Simulation summary

r2SCAN+rVV10 gives the band of the O-H stretch of hydrogen-bonded OH bonded to Si (mixed with the O-H stretch of hydrogen-bonded OH bonded to Ge; the lower in wavenumber of 2 such; one mode per cell) at the reacting site before the step Ge-O-H* + HfCl4 → Ge-O-HfCl3* + HCl (earlier: GeCl4 binds at O-H and loses Cl as HCl, then H2O replaces the grafted group's Cl with OH, releasing HCl (three times)) on OH-terminated α-cristobalite SiO2(101) with 4.9 single Si-OH groups per nm² (cell covering 1.6 square nanometres) (remark: such values missed their lab check in r2SCAN+rVV10) a harmonic normal-mode frequency of 3441 1/cm and an ω_harm (D in place of H) of 2507 1/cm.

r2SCAN+rVV10 gives the reaction O-H* + Ti(NMe2)4 → O-Ti(NMe2)3* + HNMe2 (first ligand exchange) on AlN(10-10), outermost Al atoms each bonded to one OH, outermost N atoms each bonded to one H (cell cross-section 0.93 nm² parallel to the surface) a Bader net atomic charge on the reacting H atom, transition state of 0.57 e, a Bader net atomic charge on the reacting Ti atom, transition state of 2.10 e and a Bader net atomic charge on the reacting N atom, transition state of -1.19 e.

RPBE-D3//r2SCAN+rVV10 predicts that graphite(0001) surface with NH2 adsorbed (adsorbed as the whole molecule, 0.77 per square nanometre) (remark: not checked against measurements) has an energy of adsorption, negative when adsorption is favorable of -0.15 eV.

r2SCAN meta-GGA gives AlNi (No. 221) (under uniaxial tension along [210], all other stress components relaxed) (remark: past the first instability in r2SCAN) a dilatation at 30% applied strain in tension of 8.8 %, a dilatation at 32.5% applied strain in tension of 10.0 %, a dilatation at 35% applied strain in tension of 11.1 %, a dilatation at 37.5% applied strain in tension of 12.3 %, a dilatation at 40% applied strain in tension of 13.5 % and a dilatation at 42.5% applied strain in tension of 14.7 %.

PBEsol on rescaled r2SCAN geometries predicts that a free-standing 1.5 nm thick (100) film of Nb3Al (Pm-3n) (11 atomic layers, both faces Al/Nb-terminated, 300 K, current along the more conductive in-plane <100> axis) (remark: not checked against measurements; functionals differ widely on its moments) has a conductance per unit width in the ballistic limit (Fermi energy shifted by -0.2 eV) of 8.08 G₀/nm, a conductance per unit width in the ballistic limit (Fermi energy shifted by -0.1 eV) of 7.65 G₀/nm, a conductance per unit width in the ballistic limit (Fermi energy shifted by +0.1 eV) of 6.94 G₀/nm and a conductance per unit width in the ballistic limit (Fermi energy shifted by +0.2 eV) of 7.11 G₀/nm.

HSE06 hybrid DFT predicts that aluminum vacancy with incorporated hydrogen near the interface between amorphous Al2O3 and the amorphous InGaZnO4 beneath it (1.8 angstroms inside the Al2O3 (amorphous) from interface 1) (remark: one site in one model; this method missed its lab check) has an a_iso (17O, atom with the most spin, q = -1) of -41.3 MHz.

LAK on r2SCAN geometries gives an O atom (bonded to 2 Ga and 1 Zn at 1.88 to 1.90 Å) in amorphous In-Ga-Zn-O (In:Ga:Zn = 1:4:1) (pristine structure from quench run 5) (remark: such values missed their lab check; a learned potential made the glass) a C_Q (e²qQ/h) of ¹⁷O of 3.53 MHz.

PBEsol on HSE06 geometries predicts that the scandium-nitrogen pair (ScZr–NO) in monoclinic ZrO2 (No. 14) (charge -1, spin 1/2, on the O site with 4 Zr at a mean 2.21 Å, about C1 symmetry, nucleus: O with 3 Zr at 2.15 to 2.28 Å and 1 Sc at 2.20 Å, 2.69 Å from the atom with the most spin) (remark: this charge is never the stable one) has a ¹⁷O A_iso of -11.5 MHz, a ¹⁷O dipolar hyperfine coupling T (A∥ = a_iso + 2T) of -7.79 MHz, a ¹⁷O quadrupolar coupling constant CQ of -1.16 MHz and a Voronoi spin population of the atom of 0.048 electrons.

HISS + one-dimensional multiphonon theory with HSE06 coupling predicts that the vacancy-beryllium pair (VO–BeGa) in monoclinic Ga2O3 (mean bond lengths 2.00 Å to the 6 O neighbours of the Ga site and 1.87 Å to the 3 Ga neighbours of the O site, net magnetization 1 μB at charge 0 and 0 μB at charge -1, metastable configuration of charge 0) (remark: one charge is never the lowest (negative U); such values missed their lab check badly, and real capture can be far faster) has an electron capture cross-section σn at room temperature via direct multiphonon emission, defect charge q = 0 before capture of 1.2e-14 cm².

r2SCAN molecular dynamics gives the recoil ejection of Al from the surface of initially bare Al(111), then modified (added H: 29.0 per nm²) (kick along the outward normal to the Al atom, which has 6 Al-H and 1 Al-Al bonds to the surface and lies 1.93 Å below the highest atom, 0.83 nm² cell at 0 K) (remark: this method missed its lab check on differences between elements' cohesive energies; it passes close to another atom; from the kinematics of one elastic head-on hit from behind, so not a sputtering threshold) an E_min for He ions to deliver the threshold recoil of 13.8 eV, an E_min for Ne ions to deliver the threshold recoil of 6.36 eV, an E_min for Ar ions to deliver the threshold recoil of 6.47 eV, an E_min for Kr ions to deliver the threshold recoil of 8.45 eV, an E_min for Xe ions to deliver the threshold recoil of 11.0 eV and a lowest primary electron energy able to impart the threshold recoil of 71.5 keV.

r2SCAN on r2SCAN+rVV10 geometries gives an In atom (bonded to 3 C, and to O of the surface) of intact adsorbed InMe3 on β-Si3N4(0001) slab terminated by 6.0 OH and 6.0 NH per square nanometer of surface (surface coverage 0.67 nm⁻²) (remark: the surface is metastable, as it has a lower form) a ground-state Bader charge of In of 1.27 e, an In Bader charge (core-hole state, incl. hole charge) of 1.65 e and a number of electrons gained by the adsorbate on core-hole formation from Bader analysis, which overestimates the charge transfer of 0.10.

r2SCAN meta-GGA gives a suspended 0.76 nm diameter [110]-oriented nanowire of Al2Pt (No. 225) (11-atom Al7Pt4 repeat unit) (remark: magnetic here, unlike the bulk, perhaps spuriously; another spin state competes) a g(EF), electronic density of states per atom at the Fermi level of 0.696 states/(eV atom).